Calculated properties

gaseous TiFCl3 (name: trichlorofluorotitanium) was studied in binary-encounter-Bethe (BEB) theory on G0W0 levels//ωB97X-D3(BJ) (remark: not checked against measurements), where its electron-impact TICS at 15 eV equals 1.33 Å², its electron-impact TICS at 20 eV equals 4.70 Å², its electron-impact TICS at 30 eV equals 9.28 Å², its electron-impact TICS at 50 eV equals 13.1 Å², its electron-impact TICS at 70 eV equals 14.0 Å² and its electron-impact TICS at 100 eV equals 13.7 Å².

gaseous SbOF3 (name: trifluorooxoantimony) was studied in binary-encounter-Bethe (BEB) theory on G0W0 levels//ωB97X-D3(BJ) (remark: not checked against measurements), where its electron-impact TICS at 15 eV equals 0.283 Å², its electron-impact TICS at 20 eV equals 1.44 Å², its electron-impact TICS at 30 eV equals 3.96 Å², its electron-impact TICS at 50 eV equals 6.65 Å², its electron-impact TICS at 70 eV equals 7.72 Å² and its electron-impact TICS at 100 eV equals 8.15 Å².